Within r2SCAN with HSE06 band edges, Ba vacancy in BaSr2F6 in I4/mmm (remark: further charges may be stable) is found to have a number of unpaired electrons (q = -1) of 1 and a number of unpaired electrons (q = -2) of 0.00. F_S in La3BeAlS7 in P63 (site 6c at 0.11 0.59 0.28) was studied in r2SCAN with HSE06 band edges (remark: further charges may be stable), where its number of unpaired electrons (q = +1) equals 0.00 and its number of unpaired electrons (q = 0) equals 1. Within r2SCAN with HSE06 band edges, Ge_Mg in Mg2GeO4 in Imma (site 4c at 0.25 0.25 0.25) (remark: further charges may be stable) is found to have a number of unpaired electrons (q = +2) of 0.00 and a number of unpaired electrons (q = +1) of 1. H_i in TmAcWO6 in P312 was studied in r2SCAN with HSE06 band edges, where its number of unpaired electrons (q = +1) equals 0.00, its number of unpaired electrons (q = 0) equals 1 and its number of unpaired electrons (q = -1) equals 0.00. Within r2SCAN with HSE06 band edges, Mg on Ba's site in Ba2MgC6O6N6 in R-3 is found to have a number of unpaired electrons (q = +1) of 1 and a number of unpaired electrons (q = 0) of 0.00. Interstitial Ti in Sr6TiO8 in Fm-3m was studied in r2SCAN with HSE06 band edges (remark: further charges may be stable), where its number of unpaired electrons (q = +4) equals 0.00, its number of unpaired electrons (q = +3) equals 1 and its number of unpaired electrons (q = +2) equals 0.00. Within r2SCAN with HSE06 band edges, V_Sr in SrCa5S6 in C2/m is found to have a number of unpaired electrons (q = +2) of 0.00, a number of unpaired electrons (q = -1) of 1 and a number of unpaired electrons (q = -2) of 0.00. Within r2SCAN with HSE06 band edges, Li_Sr in Sr5Ga6O14 in P21/c (site 4e at 0.16 0.09 0.47) (remark: further charges may be stable) is found to have a number of unpaired electrons (q = 0) of 1 and a number of unpaired electrons (q = -1) of 0.00. Within r2SCAN with HSE06 band edges, F_O in BaSO4 in Pnma (site 4c at 0.19 0.25 0.55) is found to have a number of unpaired electrons (q = +1) of 0.00, a number of unpaired electrons (q = 0) of 1 and a number of unpaired electrons (q = -1) of 0.00. Within r2SCAN with HSE06 band edges, V_Si in orthorhombic Ca2Si (remark: further charges may be stable) is found to have a number of unpaired electrons (q = +2) of 0.00, a number of unpaired electrons (q = +1) of 1 and a number of unpaired electrons (q = 0) of 2. C_P in K4BeP2 in R-3m was studied in r2SCAN+rVV10 with HSE06 band edges, where its number of unpaired electrons (q = +1) equals 2, its number of unpaired electrons (q = 0) equals 1 and its number of unpaired electrons (q = -1) equals 0.00. Within r2SCAN with HSE06 band edges, vanadium on the Al site in AlVO4 in C2/m is found to have a number of unpaired electrons (q = +2) of 0.00, a number of unpaired electrons (q = +1) of 1, a number of unpaired electrons (q = 0) of 2 and a number of unpaired electrons (q = -1) of 3. Within r2SCAN with HSE06 band edges, V_Ca in tilasite (CaMg(AsO4)F) is found to have a number of unpaired electrons (q = -1) of 1 and a number of unpaired electrons (q = -2) of 0.00. Within r2SCAN+rVV10 with HSE06 band edges, Mo_Bi in BiF5 in I4/m (remark: further charges may be stable) is found to have a number of unpaired electrons (q = +1) of 0.00 and a number of unpaired electrons (q = 0) of 1. Within r2SCAN with HSE06 band edges, S_N in Sr2TaN3 in Cmc21 (site 8b at 0.14 0.2 0.53) (remark: further charges may be stable) is found to have a number of unpaired electrons (q = +1) of 0.00 and a number of unpaired electrons (q = 0) of 1. Within r2SCAN+rVV10 with HSE06 band edges, V_Rb in Rb2(OH)Br in P21/m (site 2e at 0.21 0.25 0.38) (remark: further charges may be stable) is found to have a number of unpaired electrons (q = 0) of 1 and a number of unpaired electrons (q = -1) of 0.00. Within r2SCAN with HSE06 band edges, N on O's site in La6WO12 in R-3 (site 18f at 0.04 0.86 0.89) is found to have a number of unpaired electrons (q = +3) of 0.00, a number of unpaired electrons (q = +2) of 1, a number of unpaired electrons (q = +1) of 0.00 and a number of unpaired electrons (q = -1) of 0.00. Mg on Al's site in Ca3Al2O6 in I4/mmm was studied in r2SCAN with HSE06 band edges (remark: further charges may be stable), where its number of unpaired electrons (q = 0) equals 1 and its number of unpaired electrons (q = -1) equals 0.00. Within r2SCAN+rVV10 with HSE06 band edges, Mn_Ga in K6Na3GaSb4 in P63/mmc is found to have a number of unpaired electrons (q = +1) of 3, a number of unpaired electrons (q = 0) of 4 and a number of unpaired electrons (q = -1) of 5. Ti on C's site in Si2(CN2)N2 in Aea2 was studied in r2SCAN with HSE06 band edges, where its number of unpaired electrons (q = +2) equals 0.00, its number of unpaired electrons (q = +1) equals 1, its number of unpaired electrons (q = 0) equals 0.00, its number of unpaired electrons (q = -1) equals 1, its number of unpaired electrons (q = -2) equals 0.00 and its number of unpaired electrons (q = -3) equals 1. Within r2SCAN+rVV10 with HSE06 band edges, O_Te in wurtzite MgTe in P63mc is found to have a number of unpaired electrons (q = +1) of 1, a number of unpaired electrons (q = 0) of 0.00 and a number of unpaired electrons (q = -1) of 1. Within r2SCAN with HSE06 band edges, As_i in Zn3(AsO4)2 in P21/c is found to have a number of unpaired electrons (q = +3) of 0.00, a number of unpaired electrons (q = +2) of 1 and a number of unpaired electrons (q = +1) of 0.00. O_F in rhombohedral LaOF was studied in r2SCAN with HSE06 band edges (remark: further charges may be stable), where its number of unpaired electrons (q = 0) equals 1 and its number of unpaired electrons (q = -1) equals 0.00. O_i in columbite-type ZnV2O6 was studied in r2SCAN with HSE06 band edges (remark: further charges may be stable), where its number of unpaired electrons (q = +4) equals 0.00, its number of unpaired electrons (q = +2) equals 0.00, its number of unpaired electrons (q = +1) equals 1 and its number of unpaired electrons (q = 0) equals 0.00. Within r2SCAN with HSE06 band edges, O on As's site in AgAl3As2Se2 in P-4m2 is found to have a number of unpaired electrons (q = +1) of 0.00, a number of unpaired electrons (q = 0) of 1 and a number of unpaired electrons (q = -1) of 0.00. Within r2SCAN with HSE06 band edges, Ta on Na's site in Na2Ta4O11 in R-3c (remark: further charges may be stable) is found to have a number of unpaired electrons (q = +4) of 0.00, a number of unpaired electrons (q = +3) of 1 and a number of unpaired electrons (q = +2) of 0.00. Interstitial Te in CuAlTe2 in I-42d was studied in r2SCAN+rVV10 with HSE06 band edges, where its number of unpaired electrons (q = +1) equals 1, its number of unpaired electrons (q = 0) equals 0.00, its number of unpaired electrons (q = -1) equals 1 and its number of unpaired electrons (q = -2) equals 0.00. Ge_As in Ba3Si2As4 in C2/c (site 8f at 0.25 0.2 0.29) was studied in r2SCAN+rVV10 with HSE06 band edges, where its number of unpaired electrons (q = +1) equals 0.00, its number of unpaired electrons (q = 0) equals 1 and its number of unpaired electrons (q = -1) equals 0.00. Within r2SCAN+rVV10 with HSE06 band edges, Eu_Li in LiBaAs in P-6m2 (remark: further charges may be stable) is found to have a number of unpaired electrons (q = +1) of 7 and a number of unpaired electrons (q = 0) of 8. Within r2SCAN with HSE06 band edges, V_B in Ba7Zr(BO3)6 in R-3 is found to have a number of unpaired electrons (q = +2) of 1, a number of unpaired electrons (q = +1) of 0.00, a number of unpaired electrons (q = 0) of 1, a number of unpaired electrons (q = -1) of 0.00 and a number of unpaired electrons (q = -3) of 0.00. Within r2SCAN with HSE06 band edges, Rh_Zn in ZnRh2Se4 in Fd-3m is found to have a number of unpaired electrons (q = +2) of 1 and a number of unpaired electrons (q = -1) of 2. Within r2SCAN+rVV10 with HSE06 band edges, Ga vacancy in AgGaTe2 in I-42d (remark: further charges may be stable) is found to have a number of unpaired electrons (q = 0) of 1, a number of unpaired electrons (q = -1) of 2, a number of unpaired electrons (q = -2) of 1 and a number of unpaired electrons (q = -3) of 0.00.